Formula & Space group & Case & Functional & Result & observed \\
\hline
gold & - & - & PBE & bulk modulus 140 GPa & bulk modulus = 167 GPa (fcc, commercial purity) \\
Ti$_{2}$MgBaO$_{6}$ & Pmm2 & - & HSEsol & computed E$_{g}$^dir 4.676 eV & - \\
GaAuMg & P-62m & -1% isotropic strain within the (11-20) plane & MS2 & computed bandgap energy 0.00 eV & - \\
scheelite-type LuVO4 & I41/a & - & PBE+U & harmonic average of the effective mass of holes over crystal directions 2.044 m0 & - \\